{"compound": "B2 Ge1 S4", "space_group": "Cccm, No. 66", "method": "DFT-r2SCAN", "quadrupole coupling size (B) [MHz]": 0.056, "highest NQR line (B) [MHz]": 0.031}
{"compound": "C8H30N4O12P4", "space_group": "P-1, No. 2", "method": "DFT-HSE06", "calculated band gap [eV]": 7.64}
{"compound": "Ba1 O9 Pu2 Rb3", "space_group": "Cm, No. 8", "method": "r²SCAN+U", "electrons per atom (filled shells, Pu 5f)": 4.7, "band centre from the valence band top (filled shells, Pu 5f) [eV]": -2.38, "electrons per atom (filled shells, O 2p)": 4.7, "band centre from the valence band top (filled shells, O 2p) [eV]": -2.47}
{"compound": "Cr1 In2 S6 Y1", "space_group": "R3, No. 146", "method": "DFT-r2SCAN", "largest spin moment within a sphere [μB]": 2.74}
{"compound": "S8 Tl1 V5", "space_group": "Cm, No. 8", "method": "DFT-r2SCAN", "field gradient Vzz (Tl) [×10²¹ V/m²]": -5.58, "field gradient's asymmetry (Tl)": 0.53}
{"compound": "I1 Mg2 Na2 O6", "space_group": "C2/m, No. 12", "method": "DFT-r2SCAN", "volume [Å³/atom]": 12.3}
{"compound": "F1 La1 O3 Se1", "space_group": "P2_1/c, No. 14", "method": "DFT-r2SCAN", "bulk modulus [GPa]": 63}
{"compound": "Ge1 Ir1 Mg2", "space_group": "P6_3/mmc, No. 194", "system": "193Ir Mössbauer spectrum", "method": "DFT-r2SCAN", "isomer shift against Ir metal (Ir) [mm/s]": 0.34}
{"compound": "MgRh3(SO4)6", "space_group": "R3", "method": "DFT-r2SCAN", "hydrostatic bulk modulus [GPa]": 64.2}
{"compound": "Cs4 Te8 U1 Y3", "space_group": "R-3m, No. 166", "method": "r²SCAN+rVV10 shifted to the HSE06 gap", "refractive index at 589 nm (across c)": 2.41, "refractive index at 589 nm (along c)": 2.40}
{"compound": "Cl9 Cs3 Hg1 Mn2", "space_group": "R-3m, No. 166", "method": "r²SCAN+U+rVV10", "sizes of spin moments (with spin-orbit coupling, Mn) [μB]": 4.47}
{"compound": "K2 Mn1 S6 Zr2", "space_group": "C2/m, No. 12", "method": "r²SCAN+rVV10", "energy of formation [eV/atom]": -1.67}
{"compound": "Ag3 Al4", "space_group": "C2/m, No. 12", "method": "DFT-r2SCAN", "elastic constant (C11) [GPa]": 163, "elastic constant (C12) [GPa]": 77.2, "elastic constant (C13) [GPa]": 65.1, "elastic constant (C22) [GPa]": 138, "elastic constant (C23) [GPa]": 73.9, "elastic constant (C33) [GPa]": 172}
{"compound": "B2 Pt5", "space_group": "C2/c, No. 15", "method": "DFT-r2SCAN", "reflectance (450 nm) [%]": 43, "reflectance (550 nm) [%]": 51, "reflectance (633 nm) [%]": 54, "reflectance (650 nm) [%]": 55}
{"compound": "Pt7 Si4 Y3", "space_group": "C2/m, No. 12", "method": "DFT-r2SCAN", "interband ε2 (0.5 eV)": 44, "interband ε2 (0.75 eV)": 46, "interband ε2 (1 eV)": 36, "interband ε2 (1.25 eV)": 27, "interband ε2 (1.5 eV)": 19, "interband ε2 (2 eV)": 15}
{"compound": "C3 F2 K2 O9 Pb3", "space_group": "P6_3/mmc, No. 194", "method": "r²SCAN+rVV10 shifted to the HSE06 gap", "onset of direct absorption at 1 per μm [eV]": 5.22, "calculated onset above band gap [eV]": 0.59, "onset of direct absorption at 10 per μm [eV]": 5.32, "direct absorption at 589 nm [per μm]": 0.00, "efficiency of an ideal solar cell 0.5 μm thick by direct absorption [%]": 0.0}
{"compound": "Ca2 Mn1 O6 Ta1", "space_group": "P-1, No. 2", "method": "r²SCAN+U", "nearest neighbours (Mn–O) [Å]": 1.92, "nearest neighbours (Ta–O) [Å]": 1.96, "nearest neighbours (Ca–O) [Å]": 2.32}
{"compound": "Au2 In2 Sn1", "space_group": "Cmcm, No. 63", "method": "DFT-HSE06", "calculated band gap [eV]": 0.00}
{"compound": "CeNi4B", "space_group": "P6/mmm", "method": "DFT-r2SCAN", "net moment [μB/atom]": 0.00}
{"compound": "Cs1 Ge1 Lu1 Se3", "space_group": "P2_1/m, No. 11", "method": "r²SCAN+rVV10 shifted to the HSE06 gap", "refractive index at 589 nm (at 17° from c)": 2.53, "refractive index at 589 nm (at 40° from a)": 2.65, "refractive index at 589 nm (along b)": 3.92}
{"compound": "Cr1 Ni3 S4", "space_group": "P-43m, No. 215", "method": "DFT-r2SCAN", "net moment [μB/atom]": 0.23}
{"compound": "Zr5Fe2Pd", "space_group": "I4/mcm", "method": "DFT-r2SCAN", "electrons per atom (filled shells, Zr 4d)": 3.1, "band centre from the Fermi level (filled shells, Zr 4d) [eV]": -1.82, "electrons per atom (filled shells, Fe 3d)": 6.8, "band centre from the Fermi level (filled shells, Fe 3d) [eV]": -2.11, "electrons per atom (filled shells, Pd 4d)": 9.2, "band centre from the Fermi level (filled shells, Pd 4d) [eV]": -3.68}
{"compound": "Ca2 La1 N4 V1", "space_group": "Pmn2_1, No. 31", "method": "r²SCAN+SOC", "valence spin splitting [meV]": 0.00, "valence spin splitting coefficient α [eV Å]": 0.12, "conduction spin splitting [meV]": 0.00}
{"compound": "C3 Hf2 S3 Ti4", "space_group": "C2/c, No. 15", "method": "DFT-r2SCAN", "states at Fermi level with spin-orbit coupling [per eV per atom]": 0.22, "cohesive energy with spin-orbit coupling [eV/atom]": 6.62}